Calculated properties

* in-plane diffusion of Re in the Σ3 (112)/[1-10] symmetric tilt GB of BCC W: GGA-PBEsol (remark: the same calculation in r2SCAN missed its lab check) Re_W–V_W pair migration barrier along [1-10] 1.73 eV, Re_W–V_W pair migration barrier along [11-1] 1.57 eV
* a-In–Ga–Zn–O with cation ratio In:Ga:Zn = 3:1:2, In atom (neighbours O at 2.02, 2.10, 2.18 and 2.49 Å; H at 1.70 Å; nearest metal In at 3.19 Å; 1.7 Å from the defect) at an O vacancy with one H 2.3 Å away (charge -1; as H on metal; the missing O was bonded to 3 In and 1 Ga; the metals nearest to the vacant site are Ga at 1.8 Å, In at 2.1 Å, In at 2.3 Å, In at 2.7 Å and Zn at 3.0 Å): r2SCAN ΔSCF (remark: not checked against measurements; a learned potential made the glass; the structure isn't a minimum in HSE06; it may ionize in a larger cell; metals trap two of the electrons, and in HSE06 such forms are almost never as stable as charge +1; without the cell's charged background, about 0.2 eV higher per unit of positive charge) indium 3d core-level binding energy minus its mean value in the film without defects -0.09 eV
* monoclinic ZrO2 (P21/c), calcium-for-zirconium substitution neighboring the fluorine interstitial, charge state -3: r2SCAN meta-GGA average Bader charge of 2 O atoms 3.1 Å from the defect center -1.35 e, Bader charge of one Zr atom 3.2 Å from the defect center 2.67 e, Bader charge of one O atom 3.3 Å from the defect center -1.33 e, Bader charge of one O atom 3.4 Å from the defect center -1.34 e, Bader charge of one O atom 3.6 Å from the defect center -1.36 e, Bader charge of one O atom 3.7 Å from the defect center -1.36 e
* cubic RhSi (P213), free-standing [100] nanowire (d = 1.69 nm), 82-atom Rh41Si41 repeat unit, axial transport at 300 K: PBEsol on rescaled r2SCAN geometries (remark: not checked against measurements; partly reconstructed from the ideal cut) conductance in the ballistic limit 2.88 G₀, ballistic conductance per unit area 0.0996 ×10¹⁵ S/m², bulk-normalized ballistic conductance per area 1.01, conductivity ratio σ/σ_bulk assuming equal, constant relaxation times 0.368
* Rh(111) (clean), gain peak (mostly the umbrella of CH3 bonded to C) in the infrared difference spectrum (after less before, reacting groups only, field normal to the surface, 20 cm-1 line width) of the step ZnEt2 → ZnEt* + Et*, 1.0 nm² supercell: r2SCAN+rVV10 (remark: such values missed their lab check in r2SCAN+rVV10; the product may have lower forms) band position (harmonic approximation) 1389 1/cm
* WSi2 (I4/mmm), Ir migration by the vacancy mechanism, on W's site, paired with a vacancy of W, rich limits set by the pure elements or spontaneous vacancies, ignoring other compounds: PBEsol on r2SCAN geometries (remark: the same calculation in r2SCAN missed its lab check; may not be converged with the cell's size; an upper bound; diffusion in real samples may be far faster) activation energy for diffusion including vacancy formation in the tungsten-rich limit 9.48 eV, activation energy for diffusion including vacancy formation in the silicon-rich limit 8.14 eV
* aqueous Si-O scission with H3PO4 as the etching species (Si(OH)F2-OSiH3 cluster for SiO2), microsolvated with 1 extra H2O, 1 mol·L⁻¹ etchant, associative (via adduct): LC-ωPBE-D3(BJ)/SMD//B3LYP-D4 (remark: this method missed its lab check) activation free energy at 25 °C (largest rise from the reactants or any earlier minimum) 54.4 kJ mol⁻¹, log10 of the per-bond transition state theory rate in s⁻¹ at 25 °C in 1 M etchant 3.3
* short-circuited capacitor of tetragonal P4mm KNbO3(001) with TiN(001) electrodes, 17 cation planes thick, ending in KO, rock-salt TiN strained to fit the film, started as one domain, polarity named as it started: r2SCAN+rVV10 (remark: not checked against measurements; the electrode is strained by up to 6.0%; the film split into two opposed domains, so its polarization and field are only means; carriers spilled into the film in r2SCAN+rVV10, so barriers and fields reflect a pinned band edge, not the interface; rough, as the potential in the film isn't linear) electric displacement field (D) at the film midplane 8.6 μC cm⁻²
* wurtzite GaN, manganese-for-gallium substitution neighboring a sulfur-for-nitrogen substitution, ground-state configuration in each charge state: HSE06 hybrid DFT (remark: not checked against measurements) change in defect formation energy at -1.5% volumetric strain under hydrostatic deformation, charge state 0 292 meV, change in defect formation energy at +1.5% volumetric strain under hydrostatic deformation, charge state 0 -286 meV, strain-induced shift in formation energy under -2% in-plane biaxial strain on (001), charge state q = 0 555 meV, strain-induced shift in formation energy under +2% in-plane biaxial strain on (001), charge state q = 0 -566 meV, ΔE_form (-1% strain, uniaxial stress ∥ [100], q = 0, most stable orientation) 86 meV, ΔE_form (+1% strain, uniaxial stress ∥ [100], q = 0, most stable orientation) -112 meV
* (111)-oriented germanium in which every top surface atom carries one H atom, etch step (*Ge)Si(OH)3 + HCl(g) → *GeH + SiCl(OH)3(g) (HCl breaking the last Si-Ge back bond), 1.25 nm² supercell: RPBE//r2SCAN+rVV10 (remark: not checked against measurements) energy of adsorption before reaction (negative = favourable) -0.06 eV, energy of reaction for infinitely separated reactants and products -0.87 eV, reaction energy before product desorption (relative to isolated reactants) -0.69 eV, desorption energy of the gas-phase product -0.18 eV
* second transition state in the aqueous cleavage of the Si-O bond of Si(OH)2-O in the ring Si(OH)2O(SiH2O)3 (a cluster model of SiO2) by F⁻ with NH4⁺, 3 further explicit waters, etchant at 1 mol/L, its parts already together, associative path; at this point: Si-O breaks: B3LYP-D4/C-PCM Si–O distance to the leaving group 2.327 angstrom, imaginary-mode frequency νi (magnitude) 196 1/cm
* RuO2 (P42/mnm), S trapped at a vacancy of O, S next to 3 Ru and 1 O, including the vacancy's formation, S taken from H2S with release of H2, removed O referred to the pure element: PBEsol on rescaled r2SCAN geometries (remark: not checked against measurements; run without spin, though r2SCAN would give the crystal moments) E_sol (no ZPE) 3.03 eV, ΔE_sol (with r2SCAN ZPE correction) 2.98 eV
* a shorted capacitor of polar (Pca21) Hf0.5Zr0.5O2 (111) between Ru(0001) electrodes, 6 cation planes thick, ordered alloy, hcp Ru strained to fit the film, abrupt single-domain model, polarization counted from cubic fluorite, with Al in place of the metal of the electrode's first plane at its top interface, polarized toward the top interface: RPBE on r2SCAN+rVV10 geometries (remark: the same calculation in HSE06 missed its lab check) Schottky barrier for electrons ΦBn (P away from the contact) 1.54 eV, Φn (P pointing toward the interface) 1.23 eV, hole barrier Φh at the interface with negative bound polarization charge 2.58 eV, Schottky barrier for holes ΦBp (P toward the contact) 2.89 eV
* near-interface O interstitial in the o-Hf0.5Zr0.5O2(100)/a-Al2O3 stack, 2.4 Å deep in the amorphous Al2O3 measured from interface #1, number of Al bonds 4 for charge 0 e and 3 for charge -2 e: r2SCAN meta-GGA (remark: one site in one model; not converged with the cell's size; the same calculation in HSE06 missed its lab check) Et − EV (0/-2, o-Hf0.5Zr0.5O2) 1.64 eV
* amorphous-phase In2O3, O atom (neighbours In at 2.10 Å (which has 5 O), In at 2.26 Å (6 O), In at 2.27 Å (6 O), In at 2.35 Å (6 O)), no defects, quench #7, broadening = 1 eV, energy calibrated to expt. ZnO peak: r2SCAN with half a core hole (remark: such values missed their lab check; a learned potential made the glass) onset energy of the oxygen K-edge NEXAFS spectrum at the 0.25 Mb level 531.22 eV, center of gravity of the O K-edge absorption from 528 to 548 eV 538.10 eV, X-ray absorption peak energy Ep (O K edge, 1st of 4 peaks) 533.2 eV, hν at the 2nd of 4 O K-edge absorption maxima 535.7 eV, O K-edge XAS peak energy E_peak (3rd of 4) 538.5 eV, O K-edge XANES peak energy (peak 4 of 4) 546.1 eV
* an O vacancy with added Cl near the interface of amorphous ZrO2 on amorphous Al2O3, 0.1 Å into the amorphous Al2O3 from interface 1: HSE06 hybrid DFT (remark: one site in one model; the glass itself may hold the carrier; this method missed its lab check) Fermi level above the amorphous ZrO2 VBM at which charge states +1 and 0 have equal formation energy 4.54 eV, Fermi level above the amorphous ZrO2 VBM at which charge states 0 and -1 have equal formation energy 4.97 eV
* beta-Si3N4 (P63/m), C on Si's site next to Ti on Si's site, charge -1, spin 1/2, about Cs symmetry, nucleus: Ti with 5 N at 1.93 to 2.42 Å, part of the defect and with the most spin: r2SCAN on HSE06 geometries (remark: transition-metal guests' couplings missed their lab check; the orbital term is left out, and may be large; in a test radical the isotropic part was over 25% off the all-electron value) ⁴⁷Ti anisotropic hyperfine coupling b (A∥ = a + 2b) -12.9 MHz
* 3C-SiC, platinum-for-silicon substitution, 3C polytype, charge -1, spin 3/2, about Td symmetry, nucleus: Si with 4 C at 1.85 to 1.90 Å, 3.1 Å from the atom with the most spin, mean of 12 alike: DD-PBE0 on HSE06 geometries (remark: the isotropic part lacks core polarization) ²⁹Si isotropic hyperfine coupling constant -0.24 MHz, b(²⁹Si) (A∥ = a + 2b) -0.21 MHz
* LaCl3 (10-10), ligand transfer Cl* + Zn(C2H5)2 → C2H5* + ZnCl(C2H5), which hands C2H5 to a top La atom (originally bonded to 8 Cl), surface unit cell of 1.96 nm²: transition-state theory on ωB97M-V//r2SCAN+rVV10 (remark: r2SCAN+rVV10 missed its lab check on barriers; a lower path may exist; the products lie above the transition state) log10 of the reaction rate per free site (s⁻¹) from the gas at 1 Torr and 150 °C -6.2, log10 of the reaction rate per free site (s⁻¹) from the gas at 1 Torr and 250 °C -4.8, log10 of the reaction rate per free site (s⁻¹) from the gas at 1 Torr and 350 °C -3.9, log10 of the kinetic constant in s⁻¹ for the adsorbed molecule passing over the barrier at 150 °C -4.5, log10 of the kinetic constant in s⁻¹ for the adsorbed molecule passing over the barrier at 250 °C -1.1, log10 of the kinetic constant in s⁻¹ for the adsorbed molecule passing over the barrier at 350 °C 1.2
* freestanding anatase (I41/amd) TiO2 (101) slab with 6 cation layers, p(2×1), clean surfaces, 1 Sr on Ti sites plus 1 O vacancy per 39 Å², dopants one cation layer below the surface: r2SCAN+rVV10 (remark: not checked against measurements) dopant-induced mean bond-vector change of cation layer 1 (layers counted from the face near the dopants) 1.08 angstrom, dopant-induced mean bond-vector change of cation layer 2 (layers counted from the face near the dopants) 0.73 angstrom, dopant-induced mean bond-vector change of cation layer 3 (layers counted from the face near the dopants) 0.06 angstrom, dopant-induced mean bond-vector change of cation layer 4 (layers counted from the face near the dopants) 0.01 angstrom, dopant-induced mean bond-vector change of cation layer 5 (layers counted from the face near the dopants) 0.01 angstrom, dopant-induced mean bond-vector change of cation layer 6 (layers counted from the face near the dopants) 0.00 angstrom
* sapphire (Al2O3), germanium-for-aluminum substitution neighboring a silicon-for-aluminum substitution, charge -1, spin 1/2, about C3 symmetry, nucleus: Si with 6 O at 1.77 to 1.87 Å, part of the defect, 3.29 Å from the atom with the most spin: r2SCAN on HSE06 geometries (remark: this charge is never the stable one) N↑ − N↓ in the atom's Voronoi cell -0.001 electrons
* substitutional Ca on the Ga site near the interface of Si3N4 on the polar faces of GaN, depth 3.0 Å in the GaN, Ga-polar (0001) face against Si3N4, interface 1: TASK (remark: one site in one model; the same calculation in HSE06 missed its lab check) ε(0/-1) − E_VBM, GaN 0.33 eV
* vitreous Si2N2O, reaction Si-O + CH3OH → Si-OCH3 + H-O of one molecule with one Si-O bond, for one representative 1.61 Å Si–O bond, attacked Si coordinated by 3 O and 1 N, leaving O by 2 Si, Si–O–Si angle 114°: r2SCAN+rVV10 (remark: this method missed its lab check on reaction energies; a learned potential made the glass; the attacked bond doesn't fully break) energy of reaction from the separated gas molecule and glass, negative when energetically favored 2.12 eV
* a-In–Ga–Zn–O with cation ratio In:Ga:Zn = 3:1:1, O atom (bonded to 1 In, 1 Ga and 1 Zn; 3.70 Å from the defect) at an O vacancy with one H 2.9 Å away (charge -1; as H on metal; the missing O was bonded to 2 In, 1 Ga and 1 Zn; the metals nearest to the vacant site are Ga at 1.4 Å, In at 2.0 Å, In at 2.2 Å, Zn at 2.4 Å and Ga at 3.2 Å): r2SCAN meta-GGA (remark: not checked against measurements; a learned potential made the glass; the structure isn't a minimum in HSE06; it may ionize in a larger cell; metals trap two of the electrons, and in HSE06 such forms are almost never as stable as charge +1; without the cell's charged background, about 0.2 eV higher per unit of positive charge; with the core hole its sign may differ) initial-state O 1s core-level shift (CLS) from the mean O binding energy in the defect-free film -0.20 eV, defect-induced initial-state shift in the O 1s binding energy of the same atom -0.02 eV
* the reaction H2* → 2 H* on Ir(211) precovered with 14.6 F per nm², 1.09 nm² cell: rev-vdW-DF2 (remark: this method missed its lab check on clean surfaces' barriers; the layer has a lower arrangement that the search missed; the layer rearranges into a higher form than its reference, and a lower one may exist; getting through the layer probably has a higher barrier) Ea from the adsorbed reactant 0.17 eV, transition-state energy referenced to the vapour-phase reactant 0.11 eV
* single-silanol-terminated (101) surface of α-cristobalite SiO2 with a hydroxyl density of 4.9 nm⁻², etch step (*O)3SiF + H2O(g) → (*O)2SiF(OH) + *OH (H2O breaking the Si-O back bond; biaxially strained by -2%), 1.57 nm² supercell: transition-state theory on rev-vdW-DF2//r2SCAN+rVV10 (remark: r2SCAN+rVV10 missed its lab check on barriers; a higher saddle may lie on the way) log10 of the reaction rate per free site in s⁻¹ from the gas phase at 1 Torr and 25 °C -15.5, log10 of the reaction rate per free site in s⁻¹ from the gas phase at 1 Torr and 250 °C -8.1, log10 of the reaction rate per free site in s⁻¹ from the gas phase at 1 Torr and 600 °C -4.0, log base 10 of the per-second reaction rate constant of the adsorbed species at 25 °C -15.4, log base 10 of the per-second reaction rate constant of the adsorbed species at 250 °C -3.8, log base 10 of the per-second reaction rate constant of the adsorbed species at 600 °C 2.4
* gas-phase reaction In(CH3)2Cl + HCl → In(CH3)Cl2 + CH4: r2SCAN-D4//ωB97X-D3(BJ) (remark: the same calculation in ωB97M-V missed its lab check on activation energies) ΔH‡(298 K) relative to separated reactants on the singlet surface 16.1 kJ mol⁻¹
* macedonite (TiPbO3), iridium-for-titanium substitution, Δμi = 0 for all elements, relative to the elemental phases: HSE06 hybrid DFT (remark: a lower state may be missing; a hybrid suits this metal reservoir poorly; not checked against measurements) formation energy (charge -3, Fermi level at VBM) 15.95 eV
* a Ge dangling bond (backed by three O) with added H near the interface of GeO2 on Ge(001), 3.6 Å into the amorphous GeO2 from interface 2: r2SCAN meta-GGA (remark: one site in one model; a nearby site is lower; a lower state of another sort isn't counted; a lower structure may be missing; not checked against measurements) H dissociation energy to an interstitial site 5.0 Å into a-GeO2, EF at the Ge VBM (positive if bound) 1.34 eV, Eb,H (positive if bound) w.r.t. interstitial H 5.0 Å into amorphous GeO2 at mid-gap EF of Ge 1.47 eV, H binding energy (positive if bound) relative to interstitial H 5.0 Å into amorphous GeO2, Fermi level at the CBM of Ge 1.55 eV
* Zr substituting for Rh at the Σ3 (111)[1-10] symmetric tilt grain boundary in RhAl with the CsCl structure, one impurity atom per 0.61 nm²: RPBE (remark: not checked against measurements; the fracture surfaces are metastable) Rice-Wang change in work of separation per solute atom, solute at its most stable site on either fracture surface (negative if embrittling) -0.25 eV
* Si–C bond scission in Si(OH)3-CH3, a molecular model of low-k organosilicate glass, via acidic hydrolysis with H3O⁺ in water, 1 further explicit water, etchant at 1 mol/L, dissociative path: DLPNO-CCSD(T)/CBS//B3LYP-D4 plus ωB97M-V/SMD solvation (remark: this method missed its lab check; no saddle was found, so a constrained structure stands in for it; with so few waters the separated reactants lie too high, so the etchant seems too reactive) ΔG(TS3) vs. separated reactants (Si–O formation, H transfer, 25 °C) 154.7 kJ mol⁻¹
* the reaction TiCpCl3* → TiCpCl2* + Cl* on Si-terminated C54-TiSi2(111) precovered with 3.3 (Cp) per nm², 1.82 nm² cell: RPBE//rev-vdW-DF2 (remark: only an estimate, as no saddle converged) transition-state energy referenced to the vapour-phase reactant 1.35 eV